Crystal	Symmetry	Case	Method	Remark	Result	measured
beta-PbO	Pbcm	+4.5% shear strain between [001] and [100]	HSE06@PBE	-	calculated band gap 2.94 eV	unstrained PbO (massicot, Pbcm): band gap 2.8 eV
AsGaIn$_{2}$N$_{2}$	P3m1	-	MACE-MPA-0 (machine-learned potential)	-	lowest optical-branch frequency at the BZ center (negative for an imaginary mode) 56.31 1/cm	-
HfO$_{6}$Pb$_{2}$Ti	I4/m	-	PBEsol	-	atomic volume 12.8 Å³ per atom	-
CdHfIn$_{2}$O$_{6}$	P$\bar{6}$m2	-	WC	doubtful: it includes the strain energy of another functional's geometry	ΔE$_{f}$ -1.83 eV per atom	-
Li$_{2}$O$_{6}$SnW	R3	-	PET-OMat-S+D3(BJ) (machine-learned potential)	-	lowest optical-branch frequency at the BZ center (negative for an imaginary mode) 158.7 1/cm	-
MnTe$_{2}$Zn	R3m	-	r2SCAN	not the ground state	maximum local spin moment 4.320 Bohr magnetons	-
Cd2Zn2S3Se	P3m1	-	SevenNet-l3i5 (machine-learned potential)	-	atomic volume 24.0 Å³ per atom	-
Co$_{5}$Cu	P$\bar{6}$m2	biaxially strained by +3% in the (0001) plane, cell otherwise fixed	PBE	-	density of states N(E) averaged over approximately E$_{F}$ ± 0.2 eV 0.925 states/eV per atom; spin polarization ratio near the Fermi energy -64.93 %; maximum local spin moment 1.664 Bohr magnetons; half-trace of the in-plane stress tensor (compression negative) 12.01 GPa	-
HfO$_{6}$Pb$_{2}$Ta	P4/mmm	biaxially strained by +1% in the (001) plane, cell otherwise fixed	PBE	-	density of states N(E) averaged over approximately E$_{F}$ ± 0.2 eV 0.332 states/eV per atom	-
MoReSTe$_{3}$	P3m1	-	rev-vdW-DF2	-	density of states N(E) averaged over approximately E$_{F}$ ± 0.2 eV 0.594 states/eV per atom	-
Cu$_{2}$InNi	F$\bar{4}$3m	pressure: 10 GPa	PBEsol	-	atomic volume 12.5 Å³ per atom	-
InGa4AlAs6	P3m1	-	GFN1-xTB (tight binding)	without LO-TO splitting	maximum zone-center phonon frequency (no LO-TO splitting) 337 1/cm	-
GeRu	Pm$\bar{3}$m	+1.2% strain applied along the [001] axis	PET-OMat-S (machine-learned potential)	-	atomic volume 14.1 Å³ per atom	-
CGe	P3m1	ε$_{biax}$ = -3% in the (0001) plane	r2SCAN	-	static dielectric constant ε$_{0}$ 10.2	-
ordered Cd$_{0.2}$Hg$_{0.8}$S	I$\bar{4}$m2	-	PBE	-	bulk modulus K 51 GPa	-
TiVNbN3	P3m1	-	BLYP	-	density of states N(E) averaged over approximately E$_{F}$ ± 0.2 eV 0.578 states/eV per atom	-
TaZn2	Fd-3m	+1% uniaxial strain along [111], other dimensions held	r2SCAN+SOC	-	N(E$_{F}$) 0.393 states/eV per atom; strain energy E$_{s}$ 1.393 meV per atom; applied uniaxial stress (σ > 0 for tension) 2.974 GPa	-
Pb$_{2}$W	P6$_{2}$22	-	TPSS	doubtful	N(E$_{F}$) 0.636 states/eV per atom	-
ordered AlSb$_{0.75}$As$_{0.25}$	P$\bar{4}$3m	-	PBE	-	conduction-band effective mass 0.17 m₀	-
tetragonal Ruddlesden-Popper Hf$_{2}$O$_{7}$Sr$_{3}$	-	+1.2% strain applied along the [110] axis	CHGNet 0.3.0 (machine-learned potential)	-	strain energy E$_{s}$ 0.795 meV per atom; applied uniaxial stress (σ > 0 for tension) 1.468 GPa	-
FeCo2MoO6	R3	-	PBE+U	-	lattice parameter a 5.138 Å; c-axis length 14.06 Å	-
F$_{3}$HgNi	Pm$\bar{3}$m	AFM stacking of FM (001) layers	BLYP+U	-	net magnetic moment μ 0.00 μB per atom	-
ordered Ga$_{0.8}$Al$_{0.2}$P	R3m	biaxially strained by -2.25% in the (0001) plane, cell otherwise fixed	LDA	-	calculated smallest direct gap 2.056 eV	-
CsF$_{3}$Hf	Pm$\bar{3}$m	-	PBEsol	-	ρ 7.266 g/cm3; avg. NN distance r$_{NN}$ 2.373 Å; lattice parameter a 4.383 Å; average of the 6 shortest interatomic distances from the Hf site 2.191 Å	-